Simulation summary

- Si<sub>2</sub>Tc<sub>2</sub>Th in No. 139: r2SCAN meta-GGA interband ε2 (3 eV) 13, interband ε2 (5 eV) 9.8
- SSb<sub>4</sub>Sc<sub>5</sub> in No. 139: r2SCAN meta-GGA interband ε2 (0.5 eV) 25, interband ε2 (0.75 eV) 14, interband ε2 (1 eV) 13, interband ε2 (1.25 eV) 11, interband ε2 (1.5 eV) 12, interband ε2 (2 eV) 14
- GaLa<sub>2</sub>Si<sub>3</sub> in No. 44: r2SCAN meta-GGA interband ε2 (0.5 eV) 62, interband ε2 (0.75 eV) 29, interband ε2 (1 eV) 29, interband ε2 (1.25 eV) 25, interband ε2 (1.5 eV) 21, interband ε2 (2 eV) 16
- F<sub>12</sub>Pb<sub>4</sub>Rb<sub>3</sub> in No. 204: r2SCAN meta-GGA interband ε2 (3 eV) 0.15, interband ε2 (5 eV) 1.3
- In3Ga11 in Immm: r2SCAN meta-GGA interband ε2 (3 eV) 7.1, interband ε2 (5 eV) 1.5
- Rh<sub>2</sub>SbSi in No. 11: r2SCAN meta-GGA interband ε2 (3 eV) 15, interband ε2 (5 eV) 12
- CuLi<sub>2</sub>Sn<sub>2</sub> in No. 141: r2SCAN meta-GGA interband ε2 (0.5 eV) 75, interband ε2 (0.75 eV) 27, interband ε2 (1 eV) 9.1, interband ε2 (1.25 eV) 4.8, interband ε2 (1.5 eV) 3.8, interband ε2 (2 eV) 6.1
- Bi<sub>4</sub>NiPd<sub>2</sub> in No. 12: r2SCAN meta-GGA interband ε2 (0.5 eV) 109, interband ε2 (0.75 eV) 81, interband ε2 (1 eV) 54, interband ε2 (1.25 eV) 38, interband ε2 (1.5 eV) 32, interband ε2 (2 eV) 21
- AuInScZn in No. 216: r2SCAN meta-GGA interband ε2 (0.5 eV) 5.7, interband ε2 (0.75 eV) 14, interband ε2 (1 eV) 13, interband ε2 (1.25 eV) 30, interband ε2 (1.5 eV) 51, interband ε2 (2 eV) 20
- La2IrB10 in Pbam: r2SCAN meta-GGA interband ε2 (0.5 eV) 12, interband ε2 (0.75 eV) 8.2, interband ε2 (1 eV) 8.8, interband ε2 (1.25 eV) 10, interband ε2 (1.5 eV) 12, interband ε2 (2 eV) 11
- PtTa in No. 123: r2SCAN meta-GGA interband ε2 (0.5 eV) 16, interband ε2 (0.75 eV) 19, interband ε2 (1 eV) 23, interband ε2 (1.25 eV) 28, interband ε2 (1.5 eV) 31, interband ε2 (2 eV) 30
- Ir<sub>2</sub>Si<sub>4</sub>Y<sub>3</sub> in No. 12: r2SCAN meta-GGA interband ε2 (3 eV) 10, interband ε2 (5 eV) 9.5
- As<sub>2</sub>OZr<sub>6</sub> in No. 12: r2SCAN meta-GGA interband ε2 (0.5 eV) 64, interband ε2 (0.75 eV) 39, interband ε2 (1 eV) 29, interband ε2 (1.25 eV) 27, interband ε2 (1.5 eV) 23, interband ε2 (2 eV) 22
- Au<sub>2</sub>BaSiTe<sub>4</sub> in No. 121: r2SCAN+rVV10 interband ε2 (3 eV) 8.3, interband ε2 (5 eV) 8.7
- GaPd<sub>4</sub>TiZn<sub>2</sub> in No. 123: r2SCAN meta-GGA interband ε2 (0.5 eV) 41, interband ε2 (0.75 eV) 33, interband ε2 (1 eV) 23, interband ε2 (1.25 eV) 20, interband ε2 (1.5 eV) 17, interband ε2 (2 eV) 23
- Au<sub>3</sub>Ba<sub>2</sub>SnZn<sub>4</sub> in No. 115: r2SCAN meta-GGA interband ε2 (3 eV) 7.1, interband ε2 (5 eV) 6.2
- La3Pd4Al4 in I-43m: r2SCAN meta-GGA interband ε2 (0.5 eV) 98, interband ε2 (0.75 eV) 43, interband ε2 (1 eV) 29, interband ε2 (1.25 eV) 23, interband ε2 (1.5 eV) 21, interband ε2 (2 eV) 17
- Sc4Ru2ZnSn in R-3m: r2SCAN meta-GGA interband ε2 (0.5 eV) 59, interband ε2 (0.75 eV) 36, interband ε2 (1 eV) 34, interband ε2 (1.25 eV) 26, interband ε2 (1.5 eV) 16, interband ε2 (2 eV) 14
- AlNiZr<sub>2</sub> in No. 2: r2SCAN meta-GGA interband ε2 (3 eV) 15, interband ε2 (5 eV) 7.3
- Th2PtP2 in P63/mmc: r2SCAN meta-GGA interband ε2 (0.5 eV) 34, interband ε2 (0.75 eV) 37, interband ε2 (1 eV) 31, interband ε2 (1.25 eV) 30, interband ε2 (1.5 eV) 23, interband ε2 (2 eV) 11
- Al<sub>2</sub>Rh<sub>3</sub>Ta in No. 123: r2SCAN meta-GGA interband ε2 (3 eV) 12, interband ε2 (5 eV) 9.3
- C<sub>2</sub>Nb<sub>3</sub> in No. 164: r2SCAN meta-GGA interband ε2 (3 eV) 15, interband ε2 (5 eV) 12
- Ag<sub>5</sub>Zn in No. 8: r2SCAN meta-GGA interband ε2 (3 eV) 1.5, interband ε2 (5 eV) 3.8
- Mo<sub>3</sub>NbV<sub>4</sub> in No. 47: r2SCAN meta-GGA interband ε2 (0.5 eV) 89, interband ε2 (0.75 eV) 37, interband ε2 (1 eV) 29, interband ε2 (1.25 eV) 27, interband ε2 (1.5 eV) 27, interband ε2 (2 eV) 29
- ScTe<sub>2</sub>Y in No. 164: r2SCAN+rVV10 interband ε2 (3 eV) 4.5, interband ε2 (5 eV) 8.0
- Ca<sub>2</sub>GaNi<sub>2</sub> in No. 71: r2SCAN meta-GGA interband ε2 (3 eV) 11, interband ε2 (5 eV) 3.5
- Au<sub>2</sub>Bi<sub>2</sub>Sb in No. 166: r2SCAN+rVV10 interband ε2 (0.5 eV) 127, interband ε2 (0.75 eV) 102, interband ε2 (1 eV) 60, interband ε2 (1.25 eV) 34, interband ε2 (1.5 eV) 33, interband ε2 (2 eV) 17
- SrCaLa2Co in P4/mmm: r2SCAN meta-GGA interband ε2 (0.5 eV) 46, interband ε2 (0.75 eV) 41, interband ε2 (1 eV) 33, interband ε2 (1.25 eV) 22, interband ε2 (1.5 eV) 20, interband ε2 (2 eV) 16
- Co<sub>3</sub>Ga<sub>3</sub>Ge in No. 166: r2SCAN meta-GGA interband ε2 (3 eV) 7.1, interband ε2 (5 eV) 14
- cobalt(III) selenide in No. 167: r2SCAN meta-GGA interband ε2 (3 eV) 19, interband ε2 (5 eV) 5.4
- Co<sub>5</sub>MnTi<sub>4</sub> in No. 123: r2SCAN meta-GGA interband ε2 (3 eV) 28, interband ε2 (5 eV) 8.9
- Ag<sub>2</sub>CaSi<sub>2</sub> in No. 129: r2SCAN meta-GGA interband ε2 (3 eV) 9.9, interband ε2 (5 eV) 6.4